[r2SCAN] ScCo5Zn7 (space group Imm2): site-projected magnetic moment of Sc = -0.10 μB
[r2SCAN+rVV10] MgSn2Se4 (space group C2): incompressibility = 22 GPa
[r2SCAN] MnPdP (space group P-62m): average volume per atom = 13.7 Å³/atom
[r2SCAN] InCoY2C (space group P4/mmm): V_zz at the Y nucleus = -11.3 ×10²¹ V/m², EFG asymmetry parameter η at the Y site = 0.30, V_zz at the Co nucleus = -10.7 ×10²¹ V/m², EFG asymmetry parameter η at the Co site = 0.00, magnitude of C_Q(Co) = 109 MHz, highest ν_NQR(Co) = 23.3 MHz